Computed values

BaCdOS in P63mc, hexagonal was studied in r²SCAN, where its mean atomic volume equals 24 Å^3/atom.

CoLi2MnO8P2 in P21/m, monoclinic was studied in r2SCAN+U, where its mean atomic volume equals 10 Å^3/atom.